[r²SCAN] Ni3MnS4 (P-43m, no. 215): lowest ω_opt(Γ) (< 0 if imaginary) = 125.9 cm^-1
[PBEsol+DMFT] AuV (P4/nmm, no. 129), lattice parameters set to TiAu values: largest paramagnetic-state d-shell local moment at long times = 1.136 μ_B, largest equal-time local magnetic moment of any d shell = 2.264 μ_B, quasiparticle mass renormalisation = 2.261
[GW (G0W0 from HSE06)] wurtzite AlAs (P63mc), -2.4% uniaxial strain along [0001]: calculated lowest direct bandgap = 2.647 eV; vs experimental value: unstrained AlAs (phase not stated): smallest direct gap = 3.1 eV (2 K)
[LDA (VWN)] Zr6C2B (P-31m, no. 162): density of states N(E) averaged over approximately EF ± 0.2 eV = 0.792 states/eV per atom